Computed values

- BaNiIO6 in P312: r²SCAN field gradient Vzz (O) 13.6 ×10²¹ V/m², field gradient's asymmetry (O) 0.45, quadrupole coupling size (O) 8.44 MHz, highest NQR line (O) 2.44 MHz
- Mg4PtBi in C2/c: r²SCAN width of hyperbolic range 0.00 eV, mean interband ε2 from 800 to 2500 nm 35
- Tl3Cu2MgF9 in P4/mmm: r²SCAN states at Fermi level with spin-orbit coupling 0.12 per eV per atom
- TaWSe4 in P-6m2: r²SCAN+rVV10 elastic constant (C11) 183 GPa, elastic constant (C12) 51.0 GPa, elastic constant (C13) 13.3 GPa, elastic constant (C33) 41.0 GPa, elastic constant (C44) 9.8 GPa
- delafossite silver nickel oxide in R-3m: r²SCAN+U net magnetic moment 0.2 μB per atom
- MnPt7Ge2 in I4/mmm: r²SCAN net magnetic moment 0.0 μB per atom
- TaV2N in C2/m: r²SCAN electrons per atom (filled shells, Ta 5d) 3.9, band centre from the Fermi level (filled shells, Ta 5d) -2.48 eV, electrons per atom (filled shells, V 3d) 3.8, band centre from the Fermi level (filled shells, V 3d) -2.13 eV, electrons per atom (filled shells, N 2p) 4.1, band centre from the Fermi level (filled shells, N 2p) -6.32 eV
- Nb2Ru3Ga in Cmmm: r²SCAN mean Bader basin volume (Nb) 12.6 Å³, mean Bader basin volume (Ru) 17.5 Å³, mean Bader basin volume (Ga) 12.2 Å³